First-principles data

formula & space group & system & method & result \\
\hline
monoclinic Fe$_{7}$Ni & C2/m, no. 12 & biaxial ε$_{∥}$ = -1%, (001) plane & EAM (force field) & E$_{strained}$ − E$_{unstrained}$ 3.079 meV/atom; mean in-plane stress (negative in compression) -4.328 GPa \\
cubic CoNiSi & F$\bar{4}$3m, no. 216 & - & PBEsol & ΔH$_{f}$ -0.05 eV atom⁻¹ \\